Compound	Space group	Theory	Incompressibility [GPa]
Ba2CdSeO6	Fm-3m, no. 225	rev-vdW-DF2	122
K4Au4SnGe	C2, no. 5	PET-MAD-S 1.6 (machine-learned potential)	28